BaGa2Ge2 (I4/mmm) by PET-OMat-S (machine-learned potential) => formation energy -0.34 eV/atom
Ti2ZnIn (P4/mmm) by r2SCAN => density of electronic states g(E) within roughly 0.2 eV on either side of the Fermi level 0.924 states/eV per atom, mean carrier speed at the Fermi energy 3.256 10⁵ m/s